Simulation summary

| Formula | Symmetry | Theory | Remark | ΔEf [eV per atom] |
|---|---|---|---|---|
| tetragonal MgZnS₂ | No. 123 | PET-MAD-S 1.6 (machine-learned potential) | - | -1.20 |
| PbGe9 | C2 | PBEsol | - | 0.18 |
| monoclinic As₄N₃F₃ | No. 12 | r²SCAN | doubtful: it includes the strain energy of another functional's geometry | -0.35 |
| trigonal WSnTe₄ | No. 156 | LDA | doubtful: it includes the strain energy of another functional's geometry | 0.16 |